When Co5GeSi4(110) in No. 83 (13.6 Å film) is calculated with PBEsol, the surface energy γ is 1.3 J/m².

We ran HSE06 on the (110) surface of AuBi in Fm-3m (10.3 Å film) (remark: doubtful: it includes the strain energy of another functional's geometry) and found that its surface energy γ is 0.6 J/m².

When Fe5Ir(101) in No. 123 (10.7 Å film) is calculated with PBEsol, the surface energy γ is 2.9 J/m².

When ScInZnSe3(001) in No. 11 (9.7 Å film) is calculated with WC (remark: doubtful: it includes the strain energy of another functional's geometry), the surface energy γ is 0.4 J/m².

We ran vdW-DF3-opt1 on Cu4Al(0001) in No. 164 (20.3 Å film) (remark: doubtful: it includes the strain energy of another functional's geometry) and found that its surface energy γ is 1.7 J/m².

When Y3CoTe(110) in No. 11 (6.9 Å film) is calculated with vdW-DF2 (remark: doubtful: it includes the strain energy of another functional's geometry), the surface energy γ is 0.9 J/m².

When a (311)-oriented surface of copper germanide (Cu3Ge) in No. 221 (5.5 Å film) is calculated with r²SCAN, the surface energy γ is 1.3 J/m².

When WCo2Ni(100) in No. 119 (5.3 Å film) is calculated with optPBE-vdW (remark: doubtful: it includes the strain energy of another functional's geometry), the surface energy γ is 3.1 J/m².